DFT results

At the optPBE-vdW level, a (001) slab of Zn4Ni2Y in P4_2/mnm (d_slab = 6.0 Å) shows a WF of 4.14 eV.
At the r2SCAN meta-GGA level, a (100) slab of CuAuYSi2 in I-4m2 (d_slab = 6.1 Å) shows a WF of 4.34 eV.
According to r2SCAN+rVV10, a (11-20) slab of ZnLaSi in P6_3/mmc (d_slab = 6.3 Å) has a WF of 3.73 eV.
At the HISS level, a (100) film of RuCuAl4 (about 12 Å thick, with Ga for the outermost Al) shows a WF of 4.36 eV.
At the HSE06 hybrid DFT level, a (110) slab of ZnPt2Fe in P4/mmm (d_slab = 3.9 Å) shows a WF of 4.80 eV.
According to BLYP, a (001) slab of Ti2TaO6 in P4_2/mnm (d_slab = 13.4 Å) has a WF of 2.92 eV.
At the DFT (PBEsol) level, a (110) slab of PtLa in Fm-3m (d_slab = 16.8 Å) shows a WF of 3.24 eV.
According to r2SCAN+rVV10, a (001) slab of SnNi2As in Pmmn (d_slab = 19.5 Å) has a WF of 4.56 eV.
According to r2SCAN+rVV10, the (010) surface of Sr2HfBiO6 in P21/c (6.0 Å film) (remark: doubtful: a missing or small moment may come from starting with too little spin, or none) has a WF of 5.14 eV.
According to DFT-LDA, a (010) slab of ordered CaGa1.5Al0.5 in Cm (d_slab = 4.5 Å) has a WF of 3.80 eV.
According to r2SCAN meta-GGA, a thin (001)-oriented layer of Zn4Au2Zr3 (~14 Å slab cut parallel to {10-11} of the hexagonal parent structure, with Mg occupying the outermost Zn sites) has a WF of 3.65 eV.
According to DFT (PBEsol), a (110) slab of NbHf2Ge in P4/mmm (d_slab = 4.9 Å) has a WF of 4.32 eV.